When Zr_Si in β-trisilicon tetranitride in P6_3/m, hexagonal (charge q = 0, n_def = 1×10²⁰ cm⁻³) is calculated with PBEsol (partly with r2SCAN force constants) + T-matrix and Boltzmann transport (remark: the same calculation in r2SCAN missed its lab check; this method makes the pure crystal's conductivity far too high), the average inverse phonon lifetime due to defects at 2 THz is 4.9 ns⁻¹, the average inverse phonon lifetime due to defects at 3 THz is 99 ns⁻¹, the average inverse phonon lifetime due to defects at 4 THz is 370 ns⁻¹, the average inverse phonon lifetime due to defects at 6 THz is 150 ns⁻¹, the average inverse phonon lifetime due to defects at 8 THz is 150 ns⁻¹ and the average inverse phonon lifetime due to defects at 12 THz is 110 ns⁻¹.
We ran r2SCAN+rVV10 on polar o-HfO2 co-doped on the cation sublattice with Y (3.12%) and Ta (3.12%) (at zero stress, one Hf30YTaO64 SQS realization, spatially uniform switching, roles of polar and spacer layers exchanged) and found that its average displacement of the anions with respect to the cations is 0.572 Å and its effective charge per anion over the polarization reversal path is -1.95 e.
When the reaction O2* → 2 O* on Al/Co-terminated CoAl(110) is calculated with RPBE//rev-vdW-DF2 (remark: not checked against measurements), the ΔE_r (each adsorbed species calculated separately) is -3.93 eV.
When an O atom (bonded to 4 In; 3.31 Å from the defect) at an O vacancy (charge 0; the missing O was bonded to 3 In and 1 Zn; nearest metals Zn at 1.5 Å, In at 2.0 Å, In at 2.4 Å, In at 2.7 Å and In at 3.4 Å) in amorphous In-Ga-Zn-O (In:Ga:Zn = 3:1:2) is calculated with LAK on r2SCAN geometries (remark: such values missed their lab check; a learned potential made the glass; includes a lasting rearrangement of the glass), the ¹⁷O quadrupole coupling C_Q (eQV_zz/h) is 2.83 MHz.
We ran PBEsol on the band of the bend of CH bonded to two C and Hf (the 6th highest in wavenumber of 6 such; 3 modes per cell) at the reacting site after the step Si-H* + HfCp(NMe2)3 → Si-Hf(C5H5)(NMe2)2* + HNMe2 on 2×1-reconstructed (100) face of silicon with one hydrogen atom chemisorbed on every dimer atom (slab model with a cell area of 1.2 nm²) (remark: not checked against measurements; the product may have lower forms) and found that its infrared intensity I_⊥ (per cell, field perpendicular to the surface plane) is 18 km/mol.
We ran r2SCAN ΔSCF on r2SCAN+rVV10 geometries on an F atom (in F5W; bonded to W; one of 3 alike) of reacted WF6 (split into F5W (on Al) and F (on Al)) on pristine aluminum (111) substrate (areal coverage of 0.91 per square nanometer) (remark: its lab check passed, but had no case like this; other products may be lower) and found that its F 1s core-level binding energy relative to E_F (calibrated against one experimental peak) is 684.18 eV.
When the aqueous half-reaction [As(HPO4)(OH)4]⁻ + 2 H⁺ + 2 e⁻ ⇌ [As(HPO4)(OH)2]⁻ + 2 H2O (ligand, in any protonation state: phosphate) is calculated with ωB97M-V/SMD//B3LYP-D4 with no outer waters (remark: this method missed its lab check; the method's mean absolute error on like measurements is 0.49 V), the E°_red (vs. SHE) is 0.70 V.
When an In atom (bonded to 6 O; 3.95 Å from the defect) at an O vacancy holding one H (charge -1; as H on metal; the missing O was bonded to 2 Ga and 1 Zn; nearest metals Zn at 1.6 Å, Ga at 1.8 Å, Ga at 1.9 Å, Zn at 3.2 Å and In at 3.3 Å) in InGaZnO4 with an amorphous structure is calculated with LAK on r2SCAN geometries (remark: such values missed their lab check, which had only other elements; a learned potential made the glass; it may ionize in a larger cell; metals trap two of the electrons, and in HSE06 such forms are almost never as stable as charge +1), the ¹¹⁵In C_Q is -214 MHz.
We ran PBEsol on fcc Cu symmetric tilt Σ5 (310)/[001] GB with Pb solute (one segregated atom for every 0.81 nm² of boundary) (remark: only its sign in r2SCAN was checked against measurements) and found that its effect of solute on work of separation, per solute atom, Rice-Wang (positive = cohesion-enhancing, negative = embrittling), ground-state solute site on either fracture surface is -1.17 eV.
We ran r2SCAN on migration of the Ag interstitial in Mo2N (dimolybdenum nitride) in I4_1/amd, tetragonal and found that its QTAIM charge of Ag in the ground-state configuration is -0.54 e, its Ag magnetic moment in the lowest-energy configuration is 0.0 Bohr magnetons, its relaxation volume Ω_rel of the lowest-energy state is 20.5 Å^3, its nearest silver-molybdenum separation in the lowest-energy state is 2.40 Å and its nearest silver-nitrogen separation in the lowest-energy state is 2.84 Å.
We ran RPBE//r2SCAN+rVV10 on the reaction Zn* + 2 F* + H2O(g) → Zn vacancy + ZnF(OH)(g) + HF(g) at a top Zn atom (originally bonded to 4 F and 1 O) on surface-fluorinated wurtzite ZnO(10-10), θ(F) = 11.9 nm⁻² (in-plane supercell area: 1.34 nm2) (remark: r2SCAN+rVV10 missed its lab check on which materials etch; the surface is metastable, as it has a lower form) and found that its overall reaction energy per removed atom is 1.70 eV.
We ran RPBE-D3//r2SCAN+rVV10 on Pt(MeCp)Me3 adsorbed on bare Ge(100), with buckled dimers (p(2×2)) (coverage 0.78 per nm², reacted: split into PtC8H13 (on Ge) and CH3 (on Ge), 1 Pt-C bond opened) (remark: the same calculation in r2SCAN+rVV10 missed its lab check; other products may be lower) and found that its E_ads for reactive adsorption from the gas phase (negative if exothermic) is -2.30 eV.